{"formula": "cation-codoped polar orthorhombic HfO₂ containing Sc (6.25% of cation sites) and V (6.25% of cation sites)", "case": "stress-free, one quasi-random Hf28Sc2V2O64 cell", "xc": "r2SCAN+rVV10", "mean Born effective charge of Sc [e]": 4.10, "mean Born effective charge of Hf [e]": 5.25, "mean Born effective charge of V [e]": 5.76, "mean Born effective charge of O [e]": -2.60}